{"formula": "(1 1 0)-oriented Mn2TiS4 surface", "sg": "C2/m", "case": "film 9.4 angstroms in thickness", "xc": "r2SCAN", "remark": "doubtful: it includes the strain energy of another functional's geometry", "surface formation energy [J/m²]": 0.4}
{"formula": "(1 0 0)-oriented Ca2Pt2In surface", "sg": "C2/c", "case": "film 14.5 angstroms in thickness", "xc": "BEEF-vdW", "remark": "doubtful: it includes the strain energy of another functional's geometry", "surface formation energy [J/m²]": 0.9}
{"formula": "(1 1 0)-oriented NbW4Mo surface", "sg": "Amm2", "case": "film 7.8 angstroms in thickness", "xc": "r2SCAN", "surface formation energy [J/m²]": 3.6}
{"formula": "(11-20)-oriented BaZnAl2 surface", "sg": "R-3m", "case": "film 8.6 angstroms in thickness", "xc": "PBEsol", "surface formation energy [J/m²]": 0.7}
{"formula": "(1 0 0)-oriented thallium nickelate surface", "sg": "Pnma", "case": "film 5.3 angstroms in thickness", "xc": "HSE06", "remark": "doubtful: it includes the strain energy of another functional's geometry", "surface formation energy [J/m²]": 0.8}
{"formula": "NbPd2", "sg": "I4/mmm", "case": "(110) surface, 11.8 Å film", "xc": "HSE06", "remark": "doubtful: it includes the strain energy of another functional's geometry", "surface formation energy [J/m²]": 1.9}
{"formula": "(11-20)-oriented iridium trifluoride surface", "sg": "R-3c", "case": "film 7.4 angstroms in thickness", "xc": "PET-MAD-S 1.6 (machine-learned potential)", "surface formation energy [J/m²]": 1.5}
{"formula": "Hf4NbZn5", "sg": "P4/mmm", "case": "(101) surface, 6.5 Å film", "xc": "HSE06", "remark": "doubtful: it includes the strain energy of another functional's geometry", "surface formation energy [J/m²]": 2.0}
{"formula": "(1 0 0)-oriented W7Mo5 surface", "sg": "C2/m", "case": "film 13.3 angstroms in thickness", "xc": "HSE06", "remark": "doubtful: it includes the strain energy of another functional's geometry", "surface formation energy [J/m²]": 3.5}
{"formula": "(1 0 1)-oriented La5PtZn4 surface", "sg": "P4/mmm", "case": "film 14.5 angstroms in thickness", "xc": "HSE06", "remark": "doubtful: it includes the strain energy of another functional's geometry", "surface formation energy [J/m²]": 0.9}
{"formula": "CoCrO4", "sg": "Cmcm", "case": "(110) surface, 4.5 Å film", "xc": "r2SCAN+rVV10", "remark": "doubtful: it includes the strain energy of another functional's geometry", "surface formation energy [J/m²]": 0.7}
{"formula": "(11-20)-oriented ScPd2AgGa2 surface", "sg": "P-3m1", "case": "film 8.8 angstroms in thickness", "xc": "LDA", "remark": "doubtful: it includes the strain energy of another functional's geometry", "surface formation energy [J/m²]": 1.6}
{"formula": "TaNbC2", "sg": "I41/amd", "case": "(001) surface, 4.4 Å film", "xc": "r2SCAN+SOC", "remark": "doubtful: it includes the strain energy of another functional's geometry", "surface formation energy [J/m²]": 1.7}
{"formula": "(0 1 0)-oriented IrSnTe4 surface", "sg": "C2/m", "case": "film 8.2 angstroms in thickness", "xc": "r2SCAN", "remark": "doubtful: it includes the strain energy of another functional's geometry", "surface formation energy [J/m²]": 0.6}
{"formula": "Mg4Pd5Au", "sg": "P4/mmm", "case": "(110) surface, 9.1 Å film", "xc": "HSE03", "remark": "doubtful: it includes the strain energy of another functional's geometry", "surface formation energy [J/m²]": 1.1}
{"formula": "(1 0 0)-oriented ordered In0.8Ga0.2P surface", "sg": "I-4", "case": "film 13.7 angstroms in thickness", "xc": "r2SCAN+D3(BJ)-ATM", "remark": "doubtful: it includes the strain energy of another functional's geometry", "surface formation energy [J/m²]": 1.2}